Compound & Symmetry & Method & Heat of formation [eV per atom] \\
\hline
tetragonal La2Pd4P3 & #119 & DFT-r2SCAN & -1.19 \\